- a-In$_{16}$Ge$_{25}$Sb$_{11}$Se$_{48}$: r2SCAN with HSE06's shift (remark: a learned potential made the glass; this method failed a lab check: Tauc gap, between like materials) computed Tauc gap 0.705 eV
- amorphous 56.5HfO$_{2}$-25.9SiO$_{2}$-12.4Al$_{2}$O$_{3}$-5.3La$_{2}$O$_{3}$ (mol%): r2SCAN+U with HSE06's shift (remark: a learned potential made the glass) computed Tauc gap 5.859 eV, refractive index at 633 nm 1.877
- a-Ge$_{19}$Sb$_{39}$Te$_{24}$Se$_{18}$: r2SCAN with HSE06's shift (remark: a learned potential made the glass; this method failed a lab check: Tauc gap, between like materials) computed Tauc gap 0.422 eV
- a-Ge$_{22}$Sb$_{48}$Te$_{30}$: r2SCAN with HSE06's shift (remark: a learned potential made the glass; this method failed a lab check: Tauc gap, between like materials) computed Tauc gap 0.220 eV